Calculated properties

Formula  Case  Method  E_def,surf [eV]  E_def(adsorbate) [eV]  Adsorbate-slab interaction energy, excluding deformation energies [eV]  Nonlocal dispersion contribution to the adsorption energy [eV]
CoCp(CO)2 adsorbed on Si(100)-(2×1), with one NH2 and one H on each dimer, and every NH2 on the same side of the row  coverage 0.85 per nm², intact  r2SCAN+rVV10  0.06  0.00  -0.63  -0.35